CoAl6Si2 [P-62m] by r2SCAN -> ε′(633 nm) 8.2, absorptive part ε$_{2}$ of the complex permittivity for 633 nm light 43
hexagonal Hf$_{3}$Pd$_{2}$PtAl$_{3}$ [P-6, #174] by r2SCAN -> ε′(633 nm) 4.5, absorptive part ε$_{2}$ of the complex permittivity for 633 nm light 25
tetragonal V$_{2}$CrNi [P4/mmm, #123] by r2SCAN -> ε′(633 nm) 8.2, absorptive part ε$_{2}$ of the complex permittivity for 633 nm light 26
tetragonal Hf$_{2}$TaIr [P4/mmm, #123] by r2SCAN -> ε′(633 nm) -4.9, absorptive part ε$_{2}$ of the complex permittivity for 633 nm light 16
trigonal ZrFe$_{2}$P$_{2}$ [P-3m1, #164] by r2SCAN -> ε′(633 nm) 2.0, absorptive part ε$_{2}$ of the complex permittivity for 633 nm light 15
MgAg7Zn2Sb2 [Cmmm] by r2SCAN -> ε′(633 nm) -10, absorptive part ε$_{2}$ of the complex permittivity for 633 nm light 22
rhombohedral LaSc$_{2}$Au$_{4}$Al [R-3m, #166] by r2SCAN -> ε′(633 nm) -9.3, absorptive part ε$_{2}$ of the complex permittivity for 633 nm light 13
tetragonal VFe$_{2}$Ir [P4/mmm, #123] by r2SCAN -> ε′(633 nm) 13, absorptive part ε$_{2}$ of the complex permittivity for 633 nm light 54
Sr3Cu2Ga9 [Immm] by r2SCAN -> ε′(633 nm) -4.6, absorptive part ε$_{2}$ of the complex permittivity for 633 nm light 24
monoclinic Ca$_{2}$Pd$_{6}$Bi [C2/m, #12] by r2SCAN -> ε′(633 nm) -5.8, absorptive part ε$_{2}$ of the complex permittivity for 633 nm light 14
orthorhombic Ta$_{4}$Nb$_{3}$Au [Pmmm, #47] by r2SCAN -> ε′(633 nm) -8.9, absorptive part ε$_{2}$ of the complex permittivity for 633 nm light 21
tetragonal La$_{2}$MgAs$_{2}$ [P4/mbm, #127] by r2SCAN+rVV10 -> ε′(633 nm) 8.3, absorptive part ε$_{2}$ of the complex permittivity for 633 nm light 18
monoclinic Ta$_{2}$NbMo$_{2}$ [C2/m, #12] by r2SCAN -> ε′(633 nm) -1.7, absorptive part ε$_{2}$ of the complex permittivity for 633 nm light 23
PdAu2Te6 [P-31m] by r2SCAN+rVV10 -> ε′(633 nm) -27, absorptive part ε$_{2}$ of the complex permittivity for 633 nm light 14
TiMo2CoP4 [P-3m1] by r2SCAN -> ε′(633 nm) 9.4, absorptive part ε$_{2}$ of the complex permittivity for 633 nm light 17
monoclinic La$_{4}$Pd$_{2}$Ga$_{5}$ [P2/m, #10] by r2SCAN -> ε′(633 nm) -7.4, absorptive part ε$_{2}$ of the complex permittivity for 633 nm light 18
TbCu4In [No. 216] by r2SCAN -> ε′(633 nm) -19, absorptive part ε$_{2}$ of the complex permittivity for 633 nm light 39
tetragonal LaYAgZn [P4mm, #99] by r2SCAN -> ε′(633 nm) -4.5, absorptive part ε$_{2}$ of the complex permittivity for 633 nm light 15
tetragonal HfTi$_{2}$Pd$_{2}$ [I4/mmm, #139] by r2SCAN -> ε′(633 nm) -5.8, absorptive part ε$_{2}$ of the complex permittivity for 633 nm light 24
tetragonal LaCu$_{2}$SbAs [P4/nmm, #129] by r2SCAN -> ε′(633 nm) 7.3, absorptive part ε$_{2}$ of the complex permittivity for 633 nm light 21
rhombohedral V$_{2}$AuC [R-3m, #166] by r2SCAN -> ε′(633 nm) -3.0, absorptive part ε$_{2}$ of the complex permittivity for 633 nm light 33
Pd2CuAu6 [C2/m] by r2SCAN -> ε′(633 nm) -11, absorptive part ε$_{2}$ of the complex permittivity for 633 nm light 14
rhombohedral SrCaNiSi [R3m, #160] by r2SCAN+rVV10 -> ε′(633 nm) -5.2, absorptive part ε$_{2}$ of the complex permittivity for 633 nm light 7.7
cubic ZrFe$_{4}$Au [F-43m, #216] by r2SCAN -> ε′(633 nm) -5.8, absorptive part ε$_{2}$ of the complex permittivity for 633 nm light 26